According to DFT (r2SCAN), CoNiCu [P4mm] has a lattice parameter a of 2.449 Å and a cell parameter along the c axis of 10.95 Å.

According to hybrid DFT (HSE06), a (10-11)-oriented surface of Zr<sub>3</sub>O<sub>2</sub> [R-3c] (13.8-Å-thick slab) (remark: doubtful: it includes the strain energy of another functional's geometry) has a γ<sub>surf</sub> of 1.75 J/m².

According to DFT (r2SCAN), MgLu<sub>3</sub>Rh<sub>3</sub>ZnCu [Pm] has a V/N of 18.2 Å³/atom.

According to DFT (r2SCAN), a (100)-oriented surface of ScNb<sub>2</sub>Si<sub>2</sub> [P4/mbm] (6.9-Å-thick slab) has a N(E) within ~0.2 eV of E<sub>F</sub> of 0.886 states/eV per atom.

At the r²SCAN+rVV10 level, a 2D sheet of ZrSeTe [Cm] (number of layers: 1) shows an ionization potential (IP) of 5.03 eV.

According to HSE06+D3(BJ), a neutral Cu interstitial in Bi3SbS3Te3 [Cm] (30-atom cell) (remark: doubtful) has a theoretical max. energy gap near E<sub>F</sub> of 0.867 eV, a net spin magnetic moment per cell of 0.000 μB and a maximum atom-resolved spin moment of 0.000 μB.

According to r²SCAN+D3(BJ)-ATM, a neutral Se interstitial in Cs2SeCl6 [Fm-3m] (36-atom cell) (remark: doubtful: the moment doesn't fit the electron count, so bands are partly filled on this k-mesh) has a net spin magnetic moment per cell of 1 μB and a maximum atom-resolved spin moment of 0.181 μB.

At the N12 level, Pb substituting for In (next to 3 Pd, 2 Pt and 6 Ti) in Ti<sub>2</sub>PtPdIn<sub>2</sub> [P-6m2] (1/12 substitution) shows a N(E) within ~0.4 eV of E<sub>F</sub> of 0.846 states/eV per atom.

At the hybrid DFT (HSE06) level, a (11-20)-oriented surface of Y<sub>2</sub>SiSe [R-3m] (8.1-Å-thick slab) shows a N(E) within ~0.2 eV of E<sub>F</sub> of 0.157 states/eV per atom.

According to hybrid DFT (HSE06), Al substituting for Cu in CuMoO4-III [P-1] (1 in 4) (remark: not the ground state) has a net spin magnetic moment per cell of 2 μB.

According to DFT (r2SCAN), Ti<sub>5</sub>Ga [P2/m] has a theoretical band gap E<sub>g</sub> of 0.00 eV.

According to rMS-RPBEl, Se substituting for Sb in RaCdSbF [P4/nmm] (1 in 8) (remark: doubtful: it includes the strain energy of another functional's geometry) has a ΔE<sub>sub</sub> of -0.61 eV.

At the hybrid DFT (HSE06) level, a neutral vacant Al site in La<sub>5</sub>Ru<sub>3</sub>Al<sub>2</sub> [I2<sub>1</sub>3] (40 atoms/cell) shows a theoretical HOMO-LUMO gap of 0.000 eV.

At the SevenNet-0 (machine-learned potential) level, neutral As on the Ni site (10-fold site) in TiNi<sub>5</sub>As [P4/mmm] (28-atom supercell, elemental reference states) shows a formation energy of 0.86 eV.

According to DFT (PBEsol), Be substituting for Si (site 2 of 4) in silicon(IV) oxide [P1] (1/8 substitution) has a photon energy at which the absorption coefficient reaches 10 μm⁻¹ of 7.719 eV, a R at 589 nm of 2.600 %, a real part of the complex refractive index at 589 nm of 1.306, an absorption index k at 589 nm of 0.214, a real part of the complex refractive index at 193 nm of 1.593 and an absorption index k at 193 nm of 0.012.

According to SCAN+rVV10, Mn substituting for Cd (site 3 of 3) in Mg2Cd3S4Se [R3m] (16.7% Mn) has a net spin magnetic moment per cell of 5 μB and a maximum atom-resolved spin moment of 4.454 μB.

According to hybrid DFT (HSE06), Ca3Y3AsP2S3 [Cm] (remark: doubtful) has a CBM effective mass of 0.30 mₑ.

At the hybrid DFT (HSE06) level, a 2D sheet of W<sub>2</sub>SeTe<sub>3</sub> [P2/m] (number of layers: 4) shows a theoretical band gap E<sub>g</sub> of 1.29 eV.

According to hybrid DFT (HSE06), the (010) surface of monoclinic Cu2SiS3 [Cc] (5.5 Å film) has a conduction band minimum below the vacuum level of 5.53 eV.

According to PET-OMat-S (machine-learned potential), a (11-20)-oriented surface of Li<sub>6</sub>NCl<sub>3</sub> [P-3m1] (7.2-Å-thick slab) has a γ<sub>surf</sub> of 0.38 J/m².

At the hybrid DFT (HSE06) level, Ru2PdNiSiGe3 [Cm] shows a formation enthalpy of -0.49 eV atom⁻¹.

At the SevenNet-l3i5 (machine-learned potential) level, a (100)-oriented surface of FeIr<sub>2</sub>Ni [I-4m2] (5.5-Å-thick slab) shows a γ<sub>surf</sub> of 2.53 J/m².

At the HSE06+D3 level, a 2D sheet of Sn<sub>3</sub>PtS<sub>8</sub> [R-3m] (number of layers: 2) shows a conduction band minimum below the vacuum level of 4.82 eV.

At the mBEEF level, Zr substituting for Y in La<sub>2</sub>YSnN [P2/m] (1/6 substitution) shows a N(E) within ~0.4 eV of E<sub>F</sub> of 0.737 states/eV per atom.